DFT results

At the HISS level, H_O in a-InHfO (In:Hf = 5:1) (remark: a learned potential made the glass; not checked against measurements; leaves out levels buried in the valence band; some of its traps are shallow in r2SCAN, and may ionise in a larger cell) shows a site-to-site standard deviation of the filled Kohn-Sham defect level, q = -1 of 0.48 eV. At the DD-r2SCAN level, the Ca-F pair (CaY–FO) in bixbyite yttrium oxide (ground-state configuration in each charge state) (remark: not checked against measurements) shows a relaxation volume for q = +1, EF at the VBM of 4.0 Å³ and a relaxation volume in charge state +1 with the Fermi level at the conduction band minimum of 8.6 Å³. According to transition-state theory on r2SCAN+rVV10, the reaction O-Co(iPr-amd)* + NH3 → O-Co(NH2)* + HiPr-amd (co-reactant's ligand exchange; following O-H* + Co(iPr-amd)2 → O-Co(iPr-amd)* + HiPr-amd; the grafted Co is bonded to one O and one OH of the surface; iPr-amd = N,N'-diisopropylacetamidinato) on hydroxylated α-cristobalite SiO2(101) with 4.9 single silanols per nm² (surface cell area 1.63 nm²) (remark: this method missed its lab check on barriers; a barrierless path may exist; the products lie above the transition state; the reference surface isn't in its lowest form; the reference surface relaxed to a lower form) has a log10 r (r in s⁻¹ per free site), from the gas phase at 1 Torr and 300 °C of 4.9, a log10 r (r in s⁻¹ per free site), from the gas phase at 1 Torr and 400 °C of 4.5, a log₁₀ of the first-order rate constant for reaction from the adsorbed state, in s⁻¹, at 100 °C of 4.9, a log₁₀ of the first-order rate constant for reaction from the adsorbed state, in s⁻¹, at 200 °C of 6.5, a log₁₀ of the first-order rate constant for reaction from the adsorbed state, in s⁻¹, at 300 °C of 7.6 and a log₁₀ of the first-order rate constant for reaction from the adsorbed state, in s⁻¹, at 400 °C of 8.3. At the r2SCAN+rVV10 on rev-vdW-DF2 geometries level, an ordered monolayer of the phosphonic acid C18H39O3P (R-PO(OH)2 → RPO3H* + H*, R = octadecyl, H* on a surface anion) on bare monoclinic ZrO2(001) (2.48 molecules per nm², 2 per cell) (remark: not checked against measurements; the surface may rebuild to a lower form; protons moved, so the layer isn't quite the equation's product; includes a rearrangement of the surface) shows an energy of reaction per attached molecule starting from the unfunctionalised substrate and the gas (negative if downhill) of -5.41 eV. According to r2SCAN, a Ga atom (bonded to 4 O; 2.68 Å from the defect) at interstitial H (charge +1; as a hydroxyl; nearest metals Ga at 2.5 Å, Ga at 2.5 Å, Ga at 2.7 Å, Ga at 2.9 Å and Ga at 3.1 Å) in amorphous form of Ga2O3 (remark: such values missed their lab check; a learned potential made the glass) has a quadrupole interaction constant C_Q of the ⁷¹Ga nucleus of -18.7 MHz and an asymmetry ηQ of the quadrupole coupling tensor of 0.14. According to r2SCAN+rVV10//rev-vdW-DF2, the reaction Ni(iPr-amd)2(g) + Al(C2H5)3(g) → NiAl(s) + HiPr-amd(g) + CH3CHCH2(g) + CH3CCH(g) + CH3CN(g) + 3 C2H4(g) + 3 H2(g) + 1/2 N2(g) (HiPr-amd: N,N'-diisopropylacetamidine, iPr-amd: N,N'-diisopropylacetamidinate) (remark: this method missed its lab check, putting depositions too far uphill) has an electronic reaction energy ΔEr of 5.70 eV, a ΔrG at 200 °C, pi = 1 bar for every gas of -1.41 eV, a ΔrG at 300 °C, pi = 1 bar for every gas of -2.66 eV and a ΔrG at 400 °C, pi = 1 bar for every gas of -3.91 eV. According to r2SCAN, a Zn atom (bonded to 4 O; 3.11 Å from the defect) at an O vacancy (charge +2; the missing O was bonded to 1 Ga and 2 Zn; nearest metals Zn at 2.3 Å, Zn at 2.6 Å, Ga at 2.9 Å, Zn at 3.1 Å and Zn at 3.1 Å) in a-Ga-Zn-O (cation ratio Ga:Zn = 1:2) (remark: not checked against measurements; a learned potential made the glass; without the cell's charged background, about 0.2 eV higher per unit of positive charge; with the core hole its sign may differ) has an initial-state chemical shift of the Zn 1s binding energy from its mean in the defect-free film of -0.18 eV and an initial-state Zn 1s core-level binding energy shift relative to the same atom in the defect-free structure of -0.04 eV. According to B2GP-PLYP-D3(BJ)//ωB97X-D3(BJ), the gas-phase ion-pair formation e⁻ + LaCl2(OtBu) → LaCl(OtBu)⁺ + Cl⁻ + e⁻ (remark: not checked against measurements) has a 0 K thermochemical threshold energy of 6.95 eV.